Simulation summary

We ran r2SCAN+rVV10 on the reaction O-H* + MoCl5 → O-MoCl4* + HCl at a full inhibitor layer of (dimethylamino)trimethylsilane (bound by SiMe3(NMe2) + H* → SiC3H9* + C2H7N; 2.8 per nm²) on amorphous SiO2 with 4.1 OH/nm² (surface cell area 1.45 nm²) (remark: not checked against measurements; an unconfirmed saddle; one patch of a glass that a learned potential made; the slab has a lower form) and found that its energy of the transition state with respect to the separated reactants is 1.68 eV, its barrier height measured from the adsorbed state is 2.24 eV and its ΔETS, inhibited minus uninhibited surface, each at its best site is 2.10 eV.